## (001)-oriented tetragonal PbZr<sub>0.5</sub>Ti<sub>0.5</sub>O<sub>3</sub> film (P4mm) sandwiched between shorted oxygen-terminated RuO<sub>2</sub>(101) electrodes, 11 cation planes thick, ending in PbO, ordered alloy, rutile RuO2 strained to fit the film, single domain, planes counted from the interface that the polarization points away from
r2SCAN+rVV10 results
remark: not checked against measurements; the electrode is strained by up to 5.5%; an interface reacted
out-of-plane polar cation–anion displacement δ<sub>z</sub> in cation plane 1: 0.59 Å
out-of-plane polar cation–anion displacement δ<sub>z</sub> in cation plane 2: 0.30 Å
out-of-plane polar cation–anion displacement δ<sub>z</sub> in cation plane 3: 0.41 Å
out-of-plane polar cation–anion displacement δ<sub>z</sub> in cation plane 4: 0.31 Å
out-of-plane polar cation–anion displacement δ<sub>z</sub> in cation plane 5: 0.41 Å
out-of-plane polar cation–anion displacement δ<sub>z</sub> in cation plane 6: 0.31 Å

## wurtzite-phase Al<sub>0.67</sub>Sc<sub>0.33</sub>N(0001) layer between two gold (111) contacts held at the same potential, film thickness: 8 cation planes, alloy order: zigzag minority-cation chains, electrodes: fcc Au strained to the film, interfaces: abrupt, single domain, plane order: tail to head of P
r2SCAN+rVV10 results
remark: not checked against measurements; an electrode reconstructed
out-of-plane polar cation–anion displacement δ<sub>z</sub> in cation plane 1: 0.42 Å
out-of-plane polar cation–anion displacement δ<sub>z</sub> in cation plane 2: 0.47 Å
out-of-plane polar cation–anion displacement δ<sub>z</sub> in cation plane 3: 0.47 Å
out-of-plane polar cation–anion displacement δ<sub>z</sub> in cation plane 4: 0.47 Å
out-of-plane polar cation–anion displacement δ<sub>z</sub> in cation plane 5: 0.47 Å
out-of-plane polar cation–anion displacement δ<sub>z</sub> in cation plane 6: 0.47 Å